Calculated properties

DFT (r2SCAN) gives Ti at a Σ = 11 (113)[1-10] symmetric tilt GB in body-centred cubic Mo (0.99 nm² per solute atom) (remark: this method missed its lab check) an energy change on moving the solute from a substitutional site in bulk Mo to the most stable segregation site of -0.28 eV.
DFT (r2SCAN) gives In at the Mo/α-Al2O3 coincidence phase boundary, (110) plane of Mo against the Al-terminated (0001) plane of α-Al2O3 (substituting for Mo 0.4 Å from the interface plane, towards the Al2O3, one solute atom per 0.77 nm², matched at 11:4 surface cells, rotated by 7.1°, Al2O3 strained by 2.4% and -3.9%) (remark: not checked against measurements; an idealized interface, with no sites tried inside the Al2O3; the cell's two interfaces act on each other across the thin layer) a segregation energy from substitutional solution in bulk molybdenum (negative when the solute is bound) of -0.73 eV.